Computed values

According to PBEsol ΔSCF on r2SCAN+rVV10 geometries, a P atom (in C4H10O3P; bonded to 3 O and C) of reacted BuPO3H2 (split into C4H10O3P (on Hf) and H (on O)) on a-HfO2 with OH coverage of 6.7 nm⁻² (adsorbed at a surface density of 0.42 × 10¹⁴ per cm²) (remark: not checked against measurements; one small patch, and a learned potential made the glass; other products may be lower) has a core-level P 2p3/2 binding-energy shift (relative to P bonded to 3 O and C in gaseous BuPO3H2) of -1.76 eV.
According to CCSD(T) with a fixed core hole on r2SCAN+rVV10 geometries, a P atom (bonded to 3 C) of gaseous trimethylphosphine (PMe3) (one molecule in free space) has a ΔEB(P 2p3/2) relative to P bound to 3 H in PH3(g) of -1.15 eV.